DFT results

Compound	Space group	System	Theory	Remark	Result
amorphous In-Ga-Zn-O (In:Ga:Zn = 2:1:3)	-	O atom (bonded to 2 In and 2 Zn at 1.94 to 2.32 Å) (the lower in coupling of 2 such), defect-free, quenched sample 2	HSE06 on r2SCAN geometries	such values missed their lab check; a learned potential made the glass	¹⁷O C_Q -2.02 MHz
cubic Cu	Fm-3m	pair of substitutional fluorine (replacing copper) and interstitial nitrogen atoms, 108-site supercell, 2.62 Å apart, sharing no host neighbours, N beside 5 Cu	r²SCAN	-	closest N-Cu contact 1.88 angstrom
ZrO2:Y (Pca2₁, Y on 12.5% of cation sites, 3.12% of O sites vacant for charge balance), dopants filling adjacent (010) cation planes in turn	-	stress-free, Zr28Y4O62 cell, uniform polarization reversal through the tetragonal structure	r²SCAN	the polar phase is strongly distorted; includes an atom's hop to another site	½ΔP on switching, c-axis component 31.2 μC cm⁻²
Si + Ar system (two neutral atoms in free space)	-	lowest electronic state found, classical scattering by the repulsive part of the potential, Si striking Ar at rest, by laboratory energy	scalar-relativistic r2SCAN	not checked against measurements	−(1/N)(dE/dx)_n at E = 170 eV 277 eV Å²; −(1/N)(dE/dx)_n at E = 511 eV 439 eV Å²; −(1/N)(dE/dx)_n at E = 1703 eV 633 eV Å²; −(1/N)(dE/dx)_n at E = 5109 eV 799 eV Å²
α-quartz SiO2	P3221	fluorine replacing oxygen complexed with a vacant silicon site (FO–VSi), charge 0, spin 1/2, about C1 symmetry, nucleus: O with 1 Si at 1.65 Å, with the most spin	DD-PBE0 on HSE06 geometries	-	a_iso(¹⁷O) -48.2 MHz; ¹⁷O axial hyperfine parameter b with A∥ = a + 2b -137 MHz; eQV_zz/h at the ¹⁷O nucleus -15.9 MHz; atomic spin population (Voronoi partitioning) 0.944 electrons
Co_Al at the Σ5 (310)[001] STGB of CsCl-type RuAl	-	substituting for Al 2.0 Å from the boundary plane, one solute atom per 0.84 nm²	r²SCAN	not checked against measurements	energy change on moving the solute from a substitutional site in bulk RuAl to the segregation site -0.12 eV
gaseous AuCl	-	name: gold monochloride	ωB97M-V//ωB97X-D3(BJ)	-	Cl(3p) character of the hole left by vertical ionisation 81 %; Au(5d) character of the hole left by vertical ionisation 18 %; √⟨r²⟩ of the orbital emptied upon vertical ionization 1.5 angstrom
amorphous In-Zn oxide (In:Zn = 1:3)	-	O vacancy (charge +1; the missing O was bonded to 2 In and 2 Zn; nearest metals In at 1.8 Å, In at 2.3 Å, Zn at 2.5 Å, Zn at 2.9 Å and Zn at 2.9 Å)	r²SCAN	not checked against measurements; a learned potential made the glass; it may ionize in a larger cell; this form is never the stable one in HSE06	standard deviation σ of the entire In, Ga and H hyperfine pattern in ESR 262.6 mT; standard deviation of the full EPR spectrum due to In, Ga and H hyperfine splittings excluding the largest-contributing nucleus 50.5 mT; participation ratio (PR) of the spin density as a fraction of a roughly 150-atom cell 0.059
gas-phase dissociative ionization e⁻ + LaEtCl2 → LaCl2⁺ + C2H5 + 2 e⁻	-	-	r2SCAN-D4//ωB97X-D3(BJ)	not checked against measurements	thermochemical onset at 0 K 8.43 eV
gaseous HfCl4(NH3)	-	name: amminetetrachlorohafnium	ωB97M-V//ωB97X-D3(BJ)	-	Hf 5d weight in the excess-electron MO of the relaxed anion 63 %; Hf 6s weight in the excess-electron MO of the relaxed anion 14 %; Cl 3p weight in the excess-electron MO of the relaxed anion 9 %; weight of the relaxed anion's excess-electron orbital outside the span of the occupied free-atom shells 11 %; RMS radius of the excess-electron orbital in the relaxed anion 1.8 angstrom
rearranged form of amorphous Si3N4 with F and NH, after replacing 5.2 N per nm² by 3 F each	-	1.16 nm² cell	r2SCAN+rVV10	a rebuilt layer, which a real surface needn't reach; from a provisional projection; one patch of a glass that a learned potential made	ICOHP(F-Si), mean for added F bonded to 1 Si -9.00 eV; mean BO(F–Si) by ICOBI, added F bonded to 1 Si 0.67
gas-phase reaction InF3(NMe3) → InF3 + NMe3	-	-	a collision-limit estimate on CCSD(T)//PBE0-D3(BJ)	not checked against measurements	log10(k∞,max/s⁻¹) at 200 °C -0.7; log10(k∞,max/s⁻¹) at 300 °C 2.6; log10(k∞,max/s⁻¹) at 400 °C 4.9